Al7P2As5 (R3m); PET-OMat-S (machine-learned potential); lowest optical phonon frequency at Γ (imaginary shown as negative): 42.20 cm⁻¹
AlO4ScZn (R3m, #160), -3% biaxial strain parallel to (0001), zero out-of-plane strain; PBEsol; lowest optical phonon frequency at Γ (imaginary shown as negative): 100.8 cm⁻¹
Cd4SSeTe2 (Pm), at 1 GPa; PBEsol; lowest optical phonon frequency at Γ (imaginary shown as negative): 20.59 cm⁻¹
TlAlPAs (P3m1); PET-OMat-S (machine-learned potential); lowest optical phonon frequency at Γ (imaginary shown as negative): 53.79 cm⁻¹